{"formula": "amorphous SiO2 with 4.1 OH per nm²", "case": "reaction O-H* + AlMe3 → O-AlMe2* + CH4 (AlMe3 = trimethylaluminium) at a full inhibitor layer of acetic acid (bound by AcOH + OH* → C2H3O2* + H2O; 3.4 per nm²), less one molecule per cell,, 1.45 nm² cell", "xc": "rev-vdW-DF2//r²SCAN+rVV10", "remark": "not checked against measurements; one patch of a glass that a learned potential made; the slab has a lower form", "apparent activation energy relative to the separated reactants [eV]": -0.35, "activation energy E_a referenced to the adsorbed state [eV]": 0.61, "shift of the transition-state energy by the inhibitor, inhibited less uninhibited surface, each at its best site [eV]": 0.44, "final-state energy with products adsorbed, relative to reactants at infinite separation [eV]": -2.09, "net reaction energy with reactants and products at infinite separation [eV]": -1.97}